Calculated properties

Compound & System & Functional & Remark & Change in the top-interface n-type Schottky barrier height relative to the unmodified interface [eV] \\
\hline
shorted metal-ferroelectric-metal structure of Pca2_1 Hf₀.₅Zr₀.₅O₂(001) with Mo(110) as top and bottom electrodes & 8 cation planes, ordered alloy, bcc Mo strained to fit the film, single-domain abrupt model, P vs cubic fluorite, top-interface electrode layer of Al instead of Mo, P↑ toward the top & TASK on r²SCAN+rVV10 geometries & not checked against measurements & -1.11 \\